[DFT-r2SCAN] Ga dangling bond back-bonded to three N atoms near the Al2O3/Al0.25Ga0.75N(0001) interface, 0.9 Å into the Al0.25Ga0.75N from interface 1, the Ga face, (0001), of Al0.25Ga0.75N against Al2O3, total charge 0, reaction: Ga• + HF → Ga-F + H (remark: one path at one site in one model; the released atom ends up bonded, not free; the reactants have a lower arrangement; not checked against measurements): energy of the initial state with respect to the neutral dangling bond plus free HF = 0.26 eV
[RPBE] a Si dangling bond (backed by two O and one Si) near the interface of SiO2 on Si(001) (model 2), 0.9 Å into the amorphous SiO2 from interface 1, total charge 0, reaction: Si• + HF → Si-F + H (remark: one path at one site in one model; the released atom ends up bonded, not free; an end point may not be fully relaxed; not checked against measurements): energy of the initial state with respect to the neutral dangling bond plus free HF = 0.10 eV, asymptotic reaction energy (separated reactants to separated products) = -0.13 eV
[HISS] Si dangling-bond defect backed by Ge, O and Si, one each, near the interface of HfO2/SiO2 on Si0.75Ge0.25(001) strained to Si, 0.6 Å into the Si0.75Ge0.25 from interface 1, the upper (001) face of Si0.75Ge0.25 against SiO2, total charge 0, reaction: Si• + HF → Si-F + H (remark: one path at one site in one model; the released atom ends up bonded, not free; an end point may not be fully relaxed; the reactants have a lower arrangement; not checked against measurements): energy of the initial state with respect to the neutral dangling bond plus free HF = -0.05 eV
[r2SCAN+rVV10] SiO2 on strained Si0.75Ge0.25(001), lattice-matched in-plane to Si, Si dangling bond (backed by two Si and one Ge, a centre of the Pb family) near the interface, 0.9 Å into the Si0.75Ge0.25 from interface 1, total charge 0, reaction: Si• + HF → Si-F + H (remark: one path at one site in one model; the released atom ends up bonded, not free; not checked against measurements): energy of the initial state with respect to the neutral dangling bond plus free HF = -0.51 eV, transition-state energy, E_TS, with the bare neutral dangling bond and HF in the gas phase as the energy zero = 0.93 eV, asymptotic reaction energy (separated reactants to separated products) = 0.18 eV